tetragonal LaSi2TaO8 [No. 119] by revTPSS (remark: doubtful) => reciprocal of the direction-averaged inverse hole effective mass 1.335 m_e
hexagonal Ga4Se3S [No. 187] by PBE+D3(BJ) => reciprocal of the direction-averaged inverse hole effective mass 0.253 m_e, energy difference ΔE with respect to the P3m1 arrangement having 17% dissimilar-atom pairs 0.008 meV per atom